Relaxed structures from a DFT study of Cl on C's site next to vanadium (V, which isn't a vacancy) on Si's site in SiC (P63mc); 4H polytype, on the quasi-cubic site of C and the quasi-cubic site of Si

They can include metastable forms, forms that only their symmetry keeps from distorting, and reference structures, such as a clean host or a free molecule. Many lattices were held, and may come from another functional. Learned potentials proposed many of the starting structures, and made any amorphous part.

A supercell with the defect (79 C, 1 Cl, 79 Si and 1 V atoms, charge +3, net moment 1 μB), relaxed in HSE06:
160
Lattice="-6.1558 10.6622 0 7.6948 -2.6655 -10.0772 -12.3116 -5.3311 0" pbc="T T T"
Cl -3.079 5.323 -8.389
C -6.148 -5.314 -8.185
C -3.094 -5.324 -8.185
C -7.69 -2.669 -8.183
C -4.613 -2.661 -8.183
C -1.54 -2.669 -8.182
C 1.523 -2.646 -8.196
C 4.638 -2.641 -8.196
C -9.217 0.002 -8.192
C -6.154 -0.019 -8.186
C -3.079 0.001 -8.182
C -0.006 -0.004 -8.195
C 3.077 0.003 -8.192
C -4.629 2.636 -8.199
C -1.528 2.642 -8.196
C -10.775 2.666 -8.188
C -7.7 2.663 -8.191
C 1.544 2.665 -8.191
C -6.186 5.335 -8.198
C 0.032 5.338 -8.195
Si -4.624 -6.219 -7.556
Si -7.693 -0.899 -7.555
Si -1.542 -0.892 -7.555
Si 1.525 -0.849 -7.553
Si 4.634 -0.84 -7.556
Si -6.191 1.735 -7.558
Si 0.03 1.745 -7.553
Si -9.238 1.774 -7.556
Si 3.085 1.779 -7.558
Si -7.747 4.435 -7.558
Si 1.591 4.436 -7.553
Si -6.146 -3.541 -7.547
Si -3.088 -3.549 -7.548
Si -0.014 -3.547 -7.542
Si -4.615 -0.899 -7.547
Si -3.079 1.76 -7.543
Si -4.907 4.275 -7.463
Si -1.25 4.281 -7.46
Si 0.016 7.118 -7.539
Si -3.075 7.441 -7.462
C -7.7 -6.218 -5.666
C -9.239 -3.557 -5.668
C -10.769 -0.889 -5.662
C -7.697 -0.89 -5.663
C -1.538 -0.887 -5.664
C 1.536 -0.887 -5.663
C -12.311 1.778 -5.655
C -9.235 1.776 -5.663
C -6.159 1.778 -5.671
C -3.079 1.783 -5.663
C 0 1.775 -5.663
C -10.776 4.441 -5.662
C -7.696 4.441 -5.668
C -4.629 4.436 -5.665
C -1.527 4.438 -5.662
C -6.153 7.106 -5.661
C -3.077 7.12 -5.663
C -3.085 -3.55 -5.637
C -6.151 -3.549 -5.635
C -4.617 -0.894 -5.637
Si -9.234 5.325 -5.05
Si -3.077 5.332 -5.054
Si -9.236 -5.326 -5.035
Si -6.159 -5.334 -5.049
Si -10.769 -2.666 -5.034
Si -7.707 -2.665 -5.049
Si -4.617 -2.664 -5.009
Si -1.535 -2.661 -5.046
Si -12.285 0.013 -5.017
Si -9.229 0.002 -5.034
Si -6.163 0.004 -5.049
Si -3.073 0.004 -5.048
Si -0.002 0 -5.032
Si -4.619 2.642 -5.022
Si -1.536 2.644 -5.019
Si -13.828 2.679 -5.02
Si -10.765 2.668 -5.034
Si -7.699 2.663 -5.039
Si -6.178 5.342 -5.022
Si -4.636 8.011 -5.02
C -7.723 -2.673 -3.166
C -6.162 0.026 -3.171
C -3.069 0.029 -3.169
C -7.692 2.667 -3.154
C -12.332 5.311 -3.162
C -9.214 5.314 -3.163
C -3.078 5.329 -3.176
C -7.667 7.991 -3.166
C -9.237 -5.334 -3.15
C -10.781 -2.667 -3.15
C -12.31 0.001 -3.144
C -9.236 0 -3.146
C 0.001 0.001 -3.146
C -13.854 2.659 -3.147
C -10.772 2.663 -3.146
C -4.618 2.669 -3.149
C -1.537 2.674 -3.147
C -6.153 5.329 -3.148
C -4.608 7.995 -3.147
C -4.617 -2.659 -2.999
Si -6.257 -1.716 -2.554
Si -2.975 -1.713 -2.55
Si -10.774 6.108 -2.577
Si -10.773 -4.44 -2.517
Si -7.707 -4.444 -2.528
Si -12.309 -1.774 -2.515
Si -9.254 -1.775 -2.52
Si -13.85 0.883 -2.521
Si -10.77 0.888 -2.513
Si -7.704 0.899 -2.522
Si -4.616 0.895 -2.527
Si -1.526 0.904 -2.516
Si -12.315 3.533 -2.517
Si -9.227 3.536 -2.521
Si -15.384 3.555 -2.516
Si -6.157 3.553 -2.519
Si -3.077 3.556 -2.522
Si -7.686 6.22 -2.525
Si -4.611 6.219 -2.521
Si -6.136 8.891 -2.516
V -10.773 7.939 -0.779
C -6.277 -1.704 -0.679
C -10.773 6.059 -0.657
C -9.106 8.962 -0.677
C -10.774 -4.44 -0.621
C -12.313 -1.77 -0.623
C -9.256 -1.778 -0.622
C -13.853 0.878 -0.627
C -10.773 0.888 -0.618
C -7.703 0.898 -0.625
C -4.615 0.895 -0.63
C -1.527 0.912 -0.621
C -12.323 3.528 -0.623
C -9.226 3.535 -0.625
C -15.38 3.551 -0.623
C -6.154 3.555 -0.625
C -3.077 3.558 -0.628
C -13.857 6.218 -0.629
C -7.685 6.22 -0.629
C -4.608 6.218 -0.627
C -6.129 8.886 -0.623
Si -12.309 -5.329 -0.003
Si -10.79 -2.665 -0.003
Si -7.733 -2.671 -0.021
Si -13.847 -2.648 -0.004
Si -12.312 0.001 -0.001
Si -9.24 -0.002 -0.001
Si -6.162 0.031 -0.02
Si -3.064 0.036 -0.021
Si -13.858 2.644 -0.004
Si -16.912 2.662 -0.006
Si -10.774 2.656 0.001
Si -7.688 2.663 -0.008
Si -4.615 2.675 -0.01
Si -15.402 5.325 -0.008
Si -12.357 5.288 -0.018
Si -9.191 5.295 -0.015
Si -6.141 5.328 -0.008
Si -3.075 5.327 0
Si -7.657 7.996 -0.018
